Computed values

| Compound | Symmetry | System | Theory | Remark | Result | experimental value |
|---|---|---|---|---|---|---|
| Ta4Al2CN | P-3m1 | (11-20) surface, 7.5 Å film | DFT (LDA) | - | E_vac − EF 3.71 eV | - |
| trigonal RhPd2In6 | P-3m1 | - | DFT-PBEsol | - | D(E) averaged from about 0.2 eV below to about 0.2 eV above EF 0.430 states/eV per atom | - |
| hexagonal TiB2 | - | lanthanum-for-titanium substitution, substitution level 1/8 | r²SCAN-L | - | D(E) averaged from about 0.4 eV below to about 0.4 eV above EF 0.175 states/eV per atom | - |
| hexagonal La3Y2Sn3 | P63/mcm | neutral lanthanum-on-yttrium antisite defect, periodic cell with 32 atoms | DFT-r2SCAN | - | D(E) averaged from about 0.4 eV below to about 0.4 eV above EF 0.859 states/eV per atom | - |
| hexagonal MgZrAl | P-62m | cadmium-for-aluminum substitution (next to 2 Al, 3 Mg and 6 Zr), substitution level 1/9 | HSEsol | - | D(E) averaged from about 0.4 eV below to about 0.4 eV above EF 0.442 states/eV per atom | - |
| hexagonal Sr2FeGa3 | P63/mmc | - | PBEsol+DMFT | not the ground state | maximum long-time d-shell magnetic moment in the paramagnetic phase 1.589 μB; max. d-shell μ_inst 2.213 μB | - |
| Zn7S3TeSe3 | Cm | - | MACE-MPA-0 (machine-learned potential) | - | transverse elastic wave velocity in the polycrystal 2.354 km/s; Debye temperature from elastic constants 275.5 K | - |
| 4H-ZnS | - | mercury-for-zinc substitution (site 2 of 2), substitution level 1/16 | r²SCAN0 | - | calculated widest band gap in the vicinity of the Fermi level 4.048 eV; calculated gap between the highest occupied and lowest unoccupied levels 4.048 eV | undoped ZnS (4H, P63mc): band gap = 3.85 eV |
| wadsleyite (Mg2SiO4) | - | molybdenum-for-magnesium substitution (site 2 of 3), substitution level 1/16 | DFT-PBEsol | doubtful: differences from other cells or methods may come from unequal k-meshes, smearings or other settings | largest single-site spin moment (m_max) 1.207 μB | - |
| orthorhombic Ru2CuAl3 | Cmmm | (010) face, 6.2 Å thin film | MACE-MPA-0 (machine-learned potential) | - | surface energy σ 1.91 J/m² | - |
| tetragonal CdGa2O4 | P-42m | neutral vacant cadmium site, 28-atom cell, chemical potentials of the pure elements | MACE-MPA-0 (machine-learned potential) | - | formation energy E_f 4.59 eV | - |
| hexagonal Zr3Au3Cu2 | P-62m | scandium-for-zirconium substitution, substitution level 1/9 | SG4 | - | D(E) averaged from about 0.4 eV below to about 0.4 eV above EF 0.880 states/eV per atom | - |
| Mg4ZnSSe4 | P1 | - | DFT-PBEsol | - | enthalpy of formation -1.13 eV atom⁻¹ | - |
| rhombohedral Au6CuSn12 | R-3 | (0001) face, 7.6 Å thin film | DFT-HSE06 | - | E_vac − EF 4.28 eV | - |
| Ir2CoPt | R3m | (11-20) surface, 4.0 Å film | DFT-PBEsol | - | E_vac − EF 5.02 eV | - |
| Cd7HgO8 | Cmmm | - | r²SCAN+D3(BJ) | - | enthalpy of formation -1.16 eV atom⁻¹ | - |